TiNbCAs in P-3m1, trigonal | GGA-PBEsol | volume 13.5 Å³ per atom
TlInCuCl2Br2 in Cmcm, orthorhombic | GGA-PBEsol | mean distance from In to its 9 nearest neighbours 3.271 Å